DFT results

orthorhombic AlPtY in Pnma, #62
functional: GGA-PBE
density: 8.67 g cm⁻³
ΔE vs. competing phases: -70 meV per atom
cohesive energy: 5.54 eV atom⁻¹
electronic DOS g(EF): 0.52 per eV per atom

trigonal AsCr2O6 in P312, #149
functional: r²SCAN
density: 5.38 g cm⁻³
cohesive energy: 4.84 eV atom⁻¹
electronic DOS g(EF): 0.368 per eV per atom

tetragonal B2OsW2 in P4/mnc, #128
functional: r²SCAN
density: 17.21 g cm⁻³
cohesive energy: 7.54 eV atom⁻¹
electronic DOS g(EF): 0.28 per eV per atom

rhombohedral AsHSi in R-3, #148
functional: r²SCAN
density: 3.20 g cm⁻³
ΔE vs. competing phases: 44 meV per atom
cohesive energy: 3.33 eV atom⁻¹

K2VBr4 in Cmmm
functional: r²SCAN+U
density: 2.89 g cm⁻³
ΔE vs. competing phases: 34 meV per atom

monoclinic Br2NbO in C2, #5
functional: vdW-DF3-opt2
density: 4.92 g cm⁻³
ΔE vs. competing phases: -38 meV per atom

monoclinic GeNb2Te4 in P21/c, #14
functional: r²SCAN+rVV10
density: 6.86 g cm⁻³
ΔE vs. competing phases: -24 meV per atom
cohesive energy: 4.49 eV atom⁻¹

cubic B6Pu in Pm-3m, #221
functional: GGA-PBE
density: 7.40 g cm⁻³
ΔE vs. competing phases: -3 meV per atom
cohesive energy: 6.24 eV atom⁻¹
electronic DOS g(EF): 0.52 per eV per atom
experimental value: density 7.249 g/cm³ (cubic)

hexagonal Br3NbRb in P63/mmc, #194
functional: r²SCAN
density: 4.46 g cm⁻³
ΔE vs. competing phases: 87 meV per atom
cohesive energy: 3.58 eV atom⁻¹

hexagonal CuEuSb in P63/mmc, #194
functional: r²SCAN
density: 7.57 g cm⁻³
ΔE vs. competing phases: -50 meV per atom
cohesive energy: 3.71 eV atom⁻¹
electronic DOS g(EF): 0.26 per eV per atom

tetragonal Cs4F11Mn2 in I4mm, #107
functional: r²SCAN+U
density: 3.98 g cm⁻³
ΔE vs. competing phases: 20 meV per atom

tetragonal Au5CdGd in I-4m2, #119
functional: r²SCAN
density: 15.04 g cm⁻³
ΔE vs. competing phases: 10 meV per atom
cohesive energy: 3.65 eV atom⁻¹
electronic DOS g(EF): 0.35 per eV per atom

rhombohedral CsF3Pb
functional: r²SCAN
density: 5.97 g cm⁻³
ΔE vs. competing phases: -15 meV per atom
cohesive energy: 3.93 eV atom⁻¹
experimental value: CsF3Pb (Pm-3m): density 6 g/cm³

antiperovskite CuMn3N
functional: r²SCAN
density: 6.60 g cm⁻³
cohesive energy: 4.00 eV atom⁻¹
electronic DOS g(EF): 0.29 per eV per atom

monoclinic KNaO5Si2 in P21, #4
functional: r²SCAN
density: 2.45 g cm⁻³
cohesive energy: 5.55 eV atom⁻¹

orthorhombic SnYZr in Pnma, #62, no spin
functional: r²SCAN
density: 6.28 g cm⁻³
cohesive energy: 4.94 eV atom⁻¹
electronic DOS g(EF): 1.53 per eV per atom

monoclinic Ir2Ni9Rh in C2/m, #12
functional: r²SCAN
density: 12.14 g cm⁻³
ΔE vs. competing phases: 15 meV per atom
cohesive energy: 5.12 eV atom⁻¹
electronic DOS g(EF): 1.13 per eV per atom

orthorhombic Cl2Fe in C2221, #20
functional: GGA-PBE
density: 3.30 g cm⁻³
ΔE vs. competing phases: 19 meV per atom
cohesive energy: 3.33 eV atom⁻¹
experimental value: Cl2Fe (R-3m): cohesive energy 3.47 eV per atom (heats of formation); Cl2Fe (lawrencite, R-3m): density 3.16 g/cm³ (specific gravity)

triclinic Cr6Cu3Na4Se12 in P1, #1
functional: r²SCAN+rVV10
density: 5.27 g cm⁻³
ΔE vs. competing phases: 113 meV per atom
cohesive energy: 3.66 eV atom⁻¹
electronic DOS g(EF): 0.11 per eV per atom

CePt2Sn2 in P4/nmm
functional: GGA-PBE
density: 11.14 g cm⁻³
ΔE vs. competing phases: 32 meV per atom
cohesive energy: 5.14 eV atom⁻¹
electronic DOS g(EF): 1.37 per eV per atom

NaCa2Fe2O5 in C2
functional: r²SCAN+U
density: 4.21 g cm⁻³

rhombohedral InO2Rb in R-3m, #166
functional: r²SCAN+rVV10
density: 6.30 g cm⁻³
ΔE vs. competing phases: -72 meV per atom
cohesive energy: 4.11 eV atom⁻¹

SrCa2MoO6 in R3, no spin
functional: r²SCAN
density: 4.42 g cm⁻³
cohesive energy: 5.77 eV atom⁻¹

RbBaIrH6 in F-43m
functional: r²SCAN
density: 5.15 g cm⁻³
ΔE vs. competing phases: -35 meV per atom
cohesive energy: 3.28 eV atom⁻¹